{"compound": "triclinic ordered Hf₀.₅Zr₀.₅O₂", "space_group": "No. 2", "system": "Bᵢ center, alloy with an ordered atomic arrangement", "method": "r2SCAN with HSE06 band edges", "remark": "a lower state may be missing; a charge may not be stable; the host's gap may be too narrow", "trap level Et − Ev (+1/0) [eV]": 4.65, "trap depth Ec − Et (+1/0) [eV]": 0.73, "trap level Et − Ev (0/−1) [eV]": 4.75, "trap depth Ec − Et (0/−1) [eV]": 0.63}